Task: estimate the r2SCAN result for CuIn2S4 [I-4] (remark: without LO-TO splitting).
Answer: highest Γ-point phonon frequency 315 1/cm

Task: estimate the r2SCAN result for Cu3PO4 [P-43m] (remark: has imaginary modes; without LO-TO splitting).
Answer: highest Γ-point phonon frequency 970 1/cm